First-principles data

scandium silver zirconium sulfide (ScAgZrS4) (Imma, #74)
functional: DFT (PBEsol)
calculated bandgap: 0.33 eV

Tl3Cd2I7 (Pbam), (010) surface, 22.1 Å film
functional: DFT-LDA
electron affinity: 4.05 eV

Ni3Au2In2 (R-3m)
functional: DFT (PBEsol)
average DOS within approximately ±0.2 eV of the Fermi level: 0.577 states/eV per atom

strontium gold silicide (SrAu6Si) (R-3m, #166), (10-10) slab, 7.7 Å film
functional: DFT (PBEsol)
E_surf: 0.63 J/m2

intermetallic SrZn3 (Pmmn, #59)
functional: HSE06 hybrid DFT
average DOS within approximately ±0.4 eV of the Fermi level: 0.393 states/eV per atom

Y3WO7 (C2221), Se substituting for O (site 2 of 5), 1 in 28
functional: r2SCAN meta-GGA
a-axis length: 7.340 Å
b lattice parameter: 10.59 Å
c-axis length: 7.553 Å
mean dopant-site bond length (CN = 2): 2.459 Å
lattice volume change on a per-atom basis: 0.743 %

intermetallic Ir2PtCuAl8 (P422, #89), neutral platinum-on-iridium antisite (next to 8 Al and 2 Cu), 24-atom cell, from the pure elements
functional: r2SCAN meta-GGA
E_form: 0.00 eV

M-O4TaY, barium substituting for yttrium, 1 in 4
functional: r2SCAN meta-GGA
net spin magnetisation per cell: 1 μ_B
maximum site-projected spin moment: 0.449 μ_B

W2Mo2S3Te5 (P3m1), Nb substituting for W (next to 6 Te), 25% Nb
functional: rVV10
remark: doubtful: the moment doesn't fit the electron count, so bands are partly filled on this k-mesh
net spin magnetisation per cell: 0.753 μ_B
maximum site-projected spin moment: 0.385 μ_B

intermetallic YCuAl2 (C2/m, #12)
functional: r2SCAN+rVV10
average DOS within approximately ±0.4 eV of the Fermi level: 0.487 states/eV per atom

francium potassium nickel fluoride (Fr2KNiF6) (I4/mmm, #139), neutral hydrogen at an interstitial site, 30-atom cell
functional: r2SCAN meta-GGA
calculated largest Eg near the Fermi energy: 1.704 eV
calculated ε(lowest unoccupied) − ε(highest occupied): 0.000 eV

yttrium cobalt silicide (YCoSi) (P4/nmm, #129), (100) slab, 7.8 Å film
functional: HSE06 hybrid DFT
vacuum work function: 3.35 eV

BeCl6SbTl (P3, #143), 2D sheet, 1 layer
functional: rev-vdW-DF2
formation energy from the elements: -1.09 eV per atom

silver sulfide (AgS2) (Pa-3, #205), neutral silver-on-sulfur antisite, 24-atom cell, S-rich
functional: HSE06 hybrid DFT
remark: doubtful: it includes the strain energy of another functional's geometry
E_form: 0.74 eV

nickel silver fluoride (NiAgF2) (R-3m, #166), (11-20) slab, 7.3 Å film
functional: AM05
net magnetization: 0.46 μ_B/atom

zinc cadmium tin oxide (ZnCdSn2O6) (R32, #155)
functional: HSE06 hybrid DFT
formation energy from the elements: -1.51 eV per atom

Ag2BeSe2SiTe2 (C2, #5)
functional: WC
remark: doubtful
hole eff. mass (directional harmonic avg.): 0.723 m_0

FeB-type GeZr, silicon substituting for germanium, 1 in 16
functional: HSE06 hybrid DFT
remark: doubtful: it includes the strain energy of another functional's geometry
ΔE_sub: -0.19 eV

Ta8Au (I4/mmm), (001) surface, 6.8 Å film
functional: r2SCAN meta-GGA
average DOS within approximately ±0.2 eV of the Fermi level: 1.027 states/eV per atom

intermetallic ScPt2In (110) (Fm-3m, #225), 6.9 Å film
functional: DFT (PBEsol)
vacuum work function: 4.32 eV

laurionite-type HIOSr (010), 4.2 Å film
functional: HSE06 hybrid DFT
extent of the slab's atomic coordinates along the surface normal: 4.490 Å
min. internuclear distance: 0.956 Å

C2HfN2Ti3 (11-20) (R3m, #160), 6.1 Å film
functional: HSE12
calculated bandgap: 0.00 eV

Ge2Bi2Se5, sheet
functional: r2SCAN meta-GGA
electron affinity: 4.76 eV

Pb3SnS4 (R-3m), neutral Sn-on-Pb antisite (site 1 of 2), 32-atom cell, from the pure elements
functional: mBEEF
remark: doubtful: it includes the strain energy of another functional's geometry
E_form: 0.35 eV

intermetallic Ti3Ir4In (P4/mmm, #123)
functional: DFT-LDA
average DOS within approximately ±0.4 eV of the Fermi level: 0.681 states/eV per atom

intermetallic MgVRuCo (F-43m, #216), neutral magnesium vacancy, 32-atom cell
functional: r2SCAN meta-GGA
average DOS within approximately ±0.4 eV of the Fermi level: 0.489 states/eV per atom

ordered GaP0.4Sb0.6 (100) (Imm2, #44), 6.2 Å film
functional: HSE06 hybrid DFT
E_surf: 0.62 J/m2

intermetallic Zr4NiBi2 (101) (I4/mcm, #140), 11.5 Å film
functional: vdW-DF3-opt2
calculated bandgap: 0.00 eV

Sc4Ru2ZnGa (R-3m), (11-20) surface, 9.1 Å film
functional: HSE06 hybrid DFT
vacuum work function: 3.76 eV

magnesium titanium carbide (MgTi2C) (P63/mmc, #194)
functional: LAK
average DOS within approximately ±0.4 eV of the Fermi level: 0.641 states/eV per atom

lanthanum yttrium copper oxide (LaYCu2O4) (P-3m1, #164), (11-20) slab, 5.5 Å film
functional: HSE06 hybrid DFT
electron affinity: 1.39 eV

CrPt5 (Cmmm), (010) surface, 5.8 Å film
functional: HSE06 hybrid DFT
net magnetization: 0.58 μ_B/atom